DFT results

Formula  Space group  System  Method  Result
Eu2SeBr2  P-3m1  151Eu Mössbauer spectrum  r2SCAN+rVV10  isomeric shift of Eu referred to EuF3 -12.5 mm/s; quadrupole coupling eQV_zz at the Eu site 2.92 mm/s; europium electric field gradient (V_zz) 2.32 ×10²¹ V/m²; europium electric field gradient (EFG) asymmetry parameter 0.00
InMnNb6  Pm-3  -  r²SCAN  net magnetization 0.06 μB per atom